Computed values

| Formula | Symmetry | Case | Functional | Remark | Result |
|---|---|---|---|---|---|
| orthorhombic Cu₂SO₄ | Fddd | electrons in the conduction band | HSE06+SOC | - | peak relaxation-time-normalized power factor at room temperature 4.1 ×10¹⁰ W/(m K² s); peak relaxation-time-normalized power factor at 600 K 11 ×10¹⁰ W/(m K² s); peak relaxation-time-normalized power factor at 900 K 20 ×10¹⁰ W/(m K² s) |
| monoclinic Sc₂O₅Se | P2₁/c | electrons in the conduction band | HSE06+SOC | - | peak relaxation-time-normalized power factor at room temperature 5.9 ×10¹⁰ W/(m K² s); peak relaxation-time-normalized power factor at 600 K 11 ×10¹⁰ W/(m K² s); peak relaxation-time-normalized power factor at 900 K 13 ×10¹⁰ W/(m K² s) |
| tetragonal Ti₂Ca₃O₇ | I4/mmm | electrons in the conduction band | HSE06+SOC | - | peak relaxation-time-normalized power factor at room temperature 7.9 ×10¹⁰ W/(m K² s); peak relaxation-time-normalized power factor at 600 K 20 ×10¹⁰ W/(m K² s); peak relaxation-time-normalized power factor at 900 K 32 ×10¹⁰ W/(m K² s) |
| orthorhombic BeCs₂F₄ | Pnma | electrons in the conduction band | HSE06+SOC | - | peak relaxation-time-normalized power factor at room temperature 2.8 ×10¹⁰ W/(m K² s); peak relaxation-time-normalized power factor at 600 K 7.7 ×10¹⁰ W/(m K² s); peak relaxation-time-normalized power factor at 900 K 14 ×10¹⁰ W/(m K² s) |
| orthorhombic MgCa₂As₂ | Cmc2₁ | electrons in the conduction band | r2SCAN+SOC | - | maximum power factor per unit relaxation time (PF/τ) for Seebeck magnitudes ≥ 100 μV/K at room temperature 4.2 ×10¹⁰ W/(m K² s); maximum power factor per unit relaxation time (PF/τ) for Seebeck magnitudes ≥ 100 μV/K at 600 K 12 ×10¹⁰ W/(m K² s); maximum power factor per unit relaxation time (PF/τ) for Seebeck magnitudes ≥ 100 μV/K at 900 K 26 ×10¹⁰ W/(m K² s) |
| rhombohedral BiLi₆KO₆ | R3̄m | p-type transport | r2SCAN+SOC | - | peak relaxation-time-normalized power factor at room temperature 41 ×10¹⁰ W/(m K² s); peak relaxation-time-normalized power factor at 600 K 64 ×10¹⁰ W/(m K² s); peak relaxation-time-normalized power factor at 900 K 71 ×10¹⁰ W/(m K² s) |
| triclinic GaInZnSe₃S | P1 | electrons in the conduction band | HSE06+SOC | - | peak relaxation-time-normalized power factor at room temperature 1.8 ×10¹⁰ W/(m K² s); peak relaxation-time-normalized power factor at 600 K 4.8 ×10¹⁰ W/(m K² s); peak relaxation-time-normalized power factor at 900 K 9.7 ×10¹⁰ W/(m K² s) |
| trigonal PtK₂C₂ | P3̄m1 | p-type transport | r2SCAN+SOC | The undoped crystal's own electrons and holes change the coefficient by 10 μV/K or more up to 10¹⁸ per cm³ at 600 K and up to 10¹⁹ at 900 K, and the second set's often at heavier doping and lower temperature too. Those values hang on the gap, and on giving electrons and holes the same relaxation time. r2SCAN usually makes a gap too narrow. HSE06 gives these bands a gap of 1.32 eV | peak relaxation-time-normalized power factor at room temperature 70 ×10¹⁰ W/(m K² s); peak relaxation-time-normalized power factor at 600 K 99 ×10¹⁰ W/(m K² s); peak relaxation-time-normalized power factor at 900 K 120 ×10¹⁰ W/(m K² s) |
| BaSeF6 | R-3m | electrons | HSE06+SOC | - | peak relaxation-time-normalized power factor at room temperature 21 ×10¹⁰ W/(m K² s); peak relaxation-time-normalized power factor at 600 K 35 ×10¹⁰ W/(m K² s); peak relaxation-time-normalized power factor at 900 K 39 ×10¹⁰ W/(m K² s) |
| orthorhombic IrBiCa₂O₈ | Cmmm | p-type transport | HSE06+SOC | - | peak relaxation-time-normalized power factor at room temperature 15 ×10¹⁰ W/(m K² s); peak relaxation-time-normalized power factor at 600 K 30 ×10¹⁰ W/(m K² s); peak relaxation-time-normalized power factor at 900 K 38 ×10¹⁰ W/(m K² s) |
| orthorhombic Sr₃As₄ | Fdd2 | electrons in the conduction band | r2SCAN+SOC | The undoped crystal's own electrons and holes change the coefficient by 10 μV/K or more up to 10¹⁹ per cm³ at 900 K, and the second set's often at heavier doping and lower temperature too. Those values hang on the gap, and on giving electrons and holes the same relaxation time. r2SCAN usually makes a gap too narrow. HSE06 gives these bands a gap of 1.12 eV | peak relaxation-time-normalized power factor at room temperature 9.0 ×10¹⁰ W/(m K² s); peak relaxation-time-normalized power factor at 600 K 25 ×10¹⁰ W/(m K² s); peak relaxation-time-normalized power factor at 900 K 37 ×10¹⁰ W/(m K² s) |
| rhombohedral GaZn₃B₆PO₁₂ | R3m | electrons in the conduction band | r2SCAN+SOC | - | peak relaxation-time-normalized power factor at room temperature 3.1 ×10¹⁰ W/(m K² s); peak relaxation-time-normalized power factor at 600 K 8.6 ×10¹⁰ W/(m K² s); peak relaxation-time-normalized power factor at 900 K 16 ×10¹⁰ W/(m K² s) |
| hexagonal RbZnF3 | P63/mmc | holes | HSE06+SOC | The holes are so heavy that they may hop rather than move in bands, which the calculation assumes | peak relaxation-time-normalized power factor at room temperature 20 ×10¹⁰ W/(m K² s); peak relaxation-time-normalized power factor at 600 K 23 ×10¹⁰ W/(m K² s); peak relaxation-time-normalized power factor at 900 K 23 ×10¹⁰ W/(m K² s) |
| tetragonal Bi₂OS₂ | P4/nmm | p-type transport | r2SCAN+SOC | The undoped crystal's own electrons and holes change the coefficient by 10 μV/K or more up to 10¹⁸ per cm³ at 600 K and up to 10¹⁹ at 900 K, and the second set's often at heavier doping and lower temperature too. Those values, of which some even have their sign reversed, hang on the gap, and on giving electrons and holes the same relaxation time. r2SCAN usually makes a gap too narrow. HSE06 gives these bands a gap of 0.64 eV | peak relaxation-time-normalized power factor at room temperature 13 ×10¹⁰ W/(m K² s); peak relaxation-time-normalized power factor at 600 K 24 ×10¹⁰ W/(m K² s); peak relaxation-time-normalized power factor at 900 K 33 ×10¹⁰ W/(m K² s) |
| orthorhombic GaSbO₄ | Cmmm | electrons in the conduction band | r2SCAN+SOC | - | peak relaxation-time-normalized power factor at room temperature 2.0 ×10¹⁰ W/(m K² s); peak relaxation-time-normalized power factor at 600 K 5.7 ×10¹⁰ W/(m K² s); peak relaxation-time-normalized power factor at 900 K 10 ×10¹⁰ W/(m K² s) |
| zinc-blende BeSe | F-43m | holes | r2SCAN+SOC | - | maximum power factor per unit relaxation time (PF/τ) for Seebeck magnitudes ≥ 100 μV/K at 600 K 26 ×10¹⁰ W/(m K² s) |